Calculated properties

crystal & case & theory & remark & ⁷¹Ga quadrupole coupling constant (C_Q) [MHz] \\
\hline
amorphous InGaZnO4 & Ga atom (bonded to 5 O; 2.54 Å from the defect) at interstitial H (charge -1; as a hydroxyl; nearest metals Ga at 2.5 Å, In at 2.6 Å, Zn at 2.8 Å, Zn at 2.9 Å and In at 3.1 Å) & LAK on r²SCAN geometries & such values missed their lab check; a learned potential made the glass; it may ionize in a larger cell; metals trap two of the electrons, and in HSE06 such forms are almost never as stable as charge +1 & -18.8 \\